Calculated properties

Within PBE0, Ag2ScGaSe4 (I-4) is found to have a theoretical energy gap of 3.08 eV.
Within r2SCAN-L, SnAuAgIn (#119) is found to have a theoretical energy gap of 0.00 eV.
Within HSE12s, Ca₂Co₂AgAuGe₄ (#21) (remark: not the ground state) is found to have a theoretical energy gap of 0.00 eV.
ordered In₀.₆Al₀.₄As (#44) (on the lattice of In3Al2P5) was studied in sX-LDA, where its theoretical energy gap equals 1.57 eV.
rock-salt gallium(III) nitride (#225) was studied in v2-sregTM, where its theoretical energy gap equals 0.92 eV. In experiments on GaN (2H, P63mc), the band gap is 3.39 eV (300 K).
Within r2SCAN0, Cu₅AuAs₂ (#139) is found to have a theoretical energy gap of 2.33 eV.
Within HSE06, La₂Zr₂O₅Te₂ (#139) is found to have a theoretical energy gap of 1.82 eV.
Sn2Si3C3 (Pm) (on the lattice of Ge2Si3C3) was studied in LDA, where its theoretical energy gap equals 0.00 eV.
Within PBEsol+U, silver zinc phosphate (#82) is found to have a theoretical energy gap of 2.03 eV.
Within HSE06, InAlAsSb (#25) (+2.4% uniaxial strain along [010]) is found to have a theoretical energy gap of 0.62 eV.
In6P3As2Sb (P3m1) was studied in SCAN0, where its theoretical energy gap equals 0.60 eV.
Within HSE06, TiRu₃O₈ (#71) is found to have a theoretical energy gap of 0.00 eV.
HfVI₆ (#12) was studied in HSE06+D3(BJ), where its theoretical energy gap equals 2.43 eV.
RbBiSe2 (R-3m) was studied in DD-PBE0, where its theoretical energy gap equals 1.62 eV.
Within MVS, TiPt₂S₂Se₄ (#156) is found to have a theoretical energy gap of 0.18 eV.
Within OFR2, Bi₄Al₃GaO₁₂ (#2) is found to have a theoretical energy gap of 2.64 eV.